Simulation summary

With DFT (r2SCAN), we obtain for a Ga atom (neighbours O at 1.84, 1.89, 1.97 and 2.15 Å; H at 1.65 Å; nearest metal In at 3.03 Å; 1.65 Å from the defect) at an O vacancy holding one H (charge -1; as H on metal; the missing O was bonded to 1 In, 1 Ga and 1 Zn; nearest metals Ga at 1.7 Å, Zn at 1.9 Å, Zn at 2.9 Å, In at 3.2 Å and In at 3.6 Å) in low-density a-InGaZnO4 (ρ = 5.24 g/cm³) (remark: such values missed their lab check; a learned potential made the glass; it may ionize in a larger cell; metals trap two of the electrons, and in HSE06 such forms are almost never as stable as charge +1; the sign means little, as η is near 1) a ⁷¹Ga C_Q of -11.7 MHz and an EFG asymmetry parameter η of 0.86.